HSE06 gives tetragonal CuMo$_2$Ru (P4mm) (remark: doubtful: it includes the strain energy of another functional's geometry) a formation energy of 0.26 eV/atom. HSE06 gives tetragonal As$_2$Ga$_3$LiTe$_2$ (P$\bar{4}$m2) a calculated E$_{gap}$ of 1.39 eV. PBEsol predicts that tetragonal GeMn$_2$Te$_4$ (I$\bar{4}$2m) has an arithmetic mean of the Voigt and Reuss shear moduli of 11.14 GPa, an E$_{Hill}$ of 29.07 GPa, a maximum atom-resolved spin moment of 3.901 μB, a Poisson's ratio (Voigt–Reuss–Hill average) of 0.304 and a polycrystalline longitudinal sound velocity of 2.672 km s⁻¹. LDA predicts that BaTiN2 (P4/nmm) (remark: doubtful) has a conduction-band effective mass of 0.20 m0. r2SCAN gives chalcopyrite BeN$_2$Si (+1.5% biaxial strain in the (100) plane) a calculated smallest direct gap of 4.221 eV. LDA predicts that hexagonal Au$_4$LaSn (P6/mmm) has an electronic density of states near the Fermi level (within about 0.2 eV) of 0.489 states/eV per atom. PBEsol gives rhombohedral Al$_6$AsGaP$_6$ (R3m) a formation energy of -0.53 eV/atom. r²SCAN+D3(BJ) predicts that La3In2Ga (P-3m1) has an atomic volume of 29.1 Å^3/atom. HISS gives tetragonal AgAuHf$_8$Rh$_2$ (I4/mmm) (-3% biaxial strain in the (110) plane) an atomic volume of 19.0 Å^3/atom. r2SCAN predicts that monoclinic Al$_3$AsInSb$_3$ (Cm) has a conduction-band effective mass of 0.12 m0. PET-OMat-S (machine-learned potential) gives tetragonal AgCu$_2$GaS$_4$ (I$\bar{4}$2m) a lowest zone-centre optic mode frequency (negative when imaginary) of 65.19 cm^-1. AM05 predicts that orthorhombic AgGeY$_2$ (Amm2) has a formation energy of -0.63 eV/atom. PBEsol+SOC predicts that monoclinic I$_6$Si$_2$V (C2/m) has a maximum atom-resolved spin moment of 2.586 μB and a largest magnitude of the atomic orbital moment μ$_L$ of 0.042 μB. r2SCAN gives orthorhombic CdHg$_3$Te$_5$Zn (Imm2) (at 2 GPa) a lowest zone-centre optic mode frequency (negative when imaginary) of 10.46 cm^-1. HSE06 gives orthorhombic Mg$_2$O$_4$Si (Cmc2$_1$) (+1.2% biaxial strain in the (001) plane) a calculated smallest direct gap of 6.571 eV. Measurements on unstrained Mg2O4Si (forsterite, Pnma) find a band gap of 8.7 eV (300 K, normal-incidence specular reflectance). SevenNet-l3i5 (machine-learned potential) gives triclinic Nb$_2$O$_8$Pd$_3$ (P$\bar{1}$) a lowest zone-centre optic mode frequency (negative when imaginary) of 73.13 cm^-1.